We ran r²SCAN+rVV10 on EuSO4 (Cmcm) and found that its formation energy from the elements is -2.40 eV atom⁻¹.
We ran r²SCAN+U on Co3O3(OH) (Pm) (remark: the magnetic order is undecided) and found that its maximum local moment m_max is 2.84 μ_B, its magnetization is 0.31 T and its energetic preference for ferromagnetism over the lowest-lying alternative ordering is -87 meV per magnetic atom.
When K2PdBrF3 (Amm2) is calculated with r²SCAN+rVV10, the magnetic moment per atom is 0.00 Bohr magnetons per atom.
We ran a study of an altermagnet's splitting in HSE06 (with r²SCAN+U's k-mesh correction) on CoMnSiO4 (Cc) (remark: from a coarse k-mesh) and found that its mean AM spin splitting at the HSE06 level is 0.044 eV.
We ran PBE on ZrTi2Nb (Fm-3m) and found that its calculated energy band gap is 0.00 eV.
When Mg2GeO3(TeO3) (R-3) is calculated with r²SCAN+rVV10, the mean atomic volume is 12.1 Å^3/atom.
We ran r²SCAN+U on Li2FeSnO4 (C2/c) and found that its magnetic moment per atom is 0.00 Bohr magnetons per atom.
We ran HSE06 on Ba6ZrO8 (Fm-3m) and found that its magnetic moment per atom is 0.00 Bohr magnetons per atom.
We ran diffusion Monte Carlo on cohesion (with LDA's fixed nodes) on cubic Mg3P2 and found that its E_coh (DMC) is 3.10 eV atom⁻¹.
When MnCrO3(OH) (Pm) is calculated with r2SCAN, the B0 is 195 GPa.
When Pa2VS5 (C2/c) is calculated with r2SCAN, the magnetic moment per atom is 0.00 Bohr magnetons per atom.
When LaSmSb (I4/mmm) is calculated with r2SCAN (remark: 4f moments left out), the magnetic moment per atom is 0.42 Bohr magnetons per atom.
When Li2Zn3O4 (Pmn21) is calculated with r2SCAN, the formation energy from the elements is -1.75 eV atom⁻¹.
When ZrB6O9Te2 (P321) is calculated with HSE06, the calculated direct band gap is 1.19 eV.
We ran r2SCAN on Ra2BaWO6 (C2/m) and found that its formation energy from the elements is -2.86 eV atom⁻¹.
When RbMnFeS3 (C2/c) is calculated with r²SCAN+rVV10, the mean atomic volume is 23.9 Å^3/atom.
When Mn4FeBe7 (P-3m1) is calculated with r2SCAN, the mean atomic volume is 9.8 Å^3/atom.
We ran r2SCAN on Na2CdSe2 (P3m1) and found that its formation energy from the elements is -1.06 eV atom⁻¹.
When Li2MnF4 (Fd-3m) is calculated with r²SCAN+U, the calculated direct band gap is 4.56 eV.
We ran HSEsol on CsNaHgCl4 (I-4) and found that its calculated energy band gap is 4.61 eV.
We ran r2SCAN on InCl3 (R-3c) (no spin) and found that its mean atomic volume is 24.8 Å^3/atom.
When Li2AuGe (F-43m) is calculated with r2SCAN, the formation energy from the elements is -0.50 eV atom⁻¹.
We ran HSE06 on KAgO (Cmcm) and found that its calculated direct band gap is 2.10 eV.
We ran r2SCAN on SrMn3CuAs3 (Pmm2) and found that its maximum local moment m_max is 4.07 μ_B, its magnetization is 0.36 T, its magnitude of the spin polarisation of the Fermi-level density of states is 18 % and its energetic preference for ferromagnetism over the lowest-lying alternative ordering is -285.7 meV per magnetic atom.